First-principles data

Within r²SCAN, tetragonal Fe2CrCSn [P4/mmm] is found to have a magnetic moment per atom of 1.28 μB per atom. cubic ordered PuAs0.75P0.25 [Pm-3m] (+1.5% equibiaxial strain in (001), other strain components zero) was studied in optB86b-vdW+SOC, where its magnetic moment per atom equals 2.28 μB per atom. Within r²SCAN, orthorhombic Hf3Cr2In3 [Immm] (ferromagnetic (010) sheets with alternating magnetization) is found to have a magnetic moment per atom of 0.00 μB per atom. Within PBEsol, cubic neptunium nitride [Fm-3m] is found to have a magnetic moment per atom of 1.40 μB per atom. Measurements on it find a saturation moment per atom of 0.7 μB (NaCl type, extrapolated to 0 K). hexagonal iron diboride [P6/mmm] was studied in PBEsol, where its magnetic moment per atom equals 0.20 μB per atom. Within PBEsol, cubic Co7Sn [Fm-3m] (+2.4% strain along the [110] axis, no transverse cell relaxation) is found to have a magnetic moment per atom of 1.24 μB per atom. FeTeCl7 [P1] (at 4 GPa) was studied in r2SCAN+D3(BJ), where its magnetic moment per atom equals 0.56 μB per atom. tetragonal CrSn2O6 [P42/mnm] (-2.4% strain along the [110] axis, no transverse cell relaxation) was studied in v2-sregTM, where its magnetic moment per atom equals 0.22 μB per atom. GdY2Zn6Al6 [Fmmm] was studied in PBEsol, where its magnetic moment per atom equals 0.47 μB per atom. Within HISS, CoPt7 [Fm-3m] (+1% biaxial strain in the (001) plane) (remark: doubtful) is found to have a magnetic moment per atom of 0.68 μB per atom. Within optB86b-vdW, C12H11Cl3CoN6 [P-1] (at 1 GPa) is found to have a magnetic moment per atom of 0.09 μB per atom. cubic magnesium manganite [Fd-3m] (in the unit cell of MgNi2O4) was studied in PBEsol, where its magnetic moment per atom equals 0.57 μB per atom. Experiment gives unstrained MgMn2O4 (phase not stated) a saturation moment per atom of 0.029 μB (4.2 K, approximate). tetragonal CoPt4 [I4/mmm] ((001)-plane biaxial strain: +1.6%) was studied in r2SCAN-L, where its magnetic moment per atom equals 0.64 μB per atom. Within HSE06, orthorhombic CoNiFe6 [Cmmm] (under +6.75% shear between [010] and [100]) is found to have a magnetic moment per atom of 2.52 μB per atom. trigonal BaFeIrO6 [P312] (at a pressure of 1.5 GPa) was studied in r²SCAN (remark: doubtful), where its magnetic moment per atom equals 0.11 μB per atom. Within r2SCAN+rVV10, monoclinic H4NiO2F2 [C2/m] is found to have a magnetic moment per atom of 0.22 μB per atom. Within PBEsol, cubic Fe6PtNi [Fm-3m] ((110)-plane biaxial strain: +0.75%) is found to have a magnetic moment per atom of 2.07 μB per atom. Within r²SCAN, tetragonal LaCoGe [P4/nmm] ((001)-plane biaxial strain: -0.75%) (remark: doubtful: it relaxed to a cell whose proportions differ from the given one's by over 8%) is found to have a magnetic moment per atom of 0.44 μB per atom. orthorhombic CsErCdTe3 [Cmcm] (under uniaxial strain of -0.75% in the [001] direction) was studied in r²SCAN, where its magnetic moment per atom equals 0.50 μB per atom. Within r²SCAN, monoclinic FeIr2 [P21/m] is found to have a magnetic moment per atom of 0.00 μB per atom. Within PBEsol+SOC, Ni4Pd3 [I4/mmm] is found to have a magnetic moment per atom of 0.49 μB per atom. Within LDA, tetragonal Fe5Ir4 [I4/mmm] (remark: not the ground state) is found to have a magnetic moment per atom of 0.62 μB per atom. Within PBEsol, orthorhombic FeAlGe [Pnma] is found to have a magnetic moment per atom of 0.33 μB per atom. Within LDA, CrPTe3 [C2/m] (+2% biaxial strain in the (001) plane) is found to have a magnetic moment per atom of 0.54 μB per atom.